First-principles data

formula & symmetry & system & method & remark & calculated E$_{gap}$ [eV] & measured \\
\hline
ordered Mg$_{0.5}$Hg$_{0.5}$S & R3m, #160 & (0001) plane strained biaxially by +3%, remaining dimensions unchanged & HSE06@PBE & - & 1.52 & - \\
wurtzite lithium bromide & P6$_3$mc, #186 & - & DFT (LDA) & - & 4.54 & LiBr (rock salt, Fm-3m): band gap 7.6 eV (mostly low-temperature values) \\
ZrTaTi$_2$Si$_4$ & Pmmm, #47 & - & DFT-PBEsol & - & 0.00 & - \\
InGaNAs & R3m & +1% biaxial strain in the (11-20) plane & DFT (LDA) & - & 0.00 & - \\
CuAlPBr & - & freestanding sheet, under an in-plane biaxial strain of -1% & DFT-PBE & - & 0.00 & - \\
BiPCr$_2$O$_6$ & R3, #146 & - & DFT-PBE & not the ground state & 0.35 & - \\
Cd$_2$WMoO$_8$ & P2, #3 & uniaxial ε_[001] = +2.4%, ε$_⊥$ = 0 & DFT-HSE06 & - & 3.83 & - \\
γ-silicon nitride & Fd-3m, #227 & - & HSE06@PBE & - & 4.75 & band gap 4.8 eV (c (cubic)) \\
ordered Ta$_{1.5}$Nb$_{0.5}$C & Cm, #8 & - & DFT-r2SCAN & - & 0.00 & - \\
rh-indium oxide & - & - & DFT-PBEsol & - & 1.15 & band gap 3.0 eV (corundum type, approximate) \\
Li4Cl3Br & C2/m & +1.5% biaxial strain in the (001) plane & HSE06@PBE & - & 6.73 & - \\
Sc$_2$Sb$_2$S$_3$Te$_3$ & - & freestanding sheet & HSEsol & - & 1.29 & - \\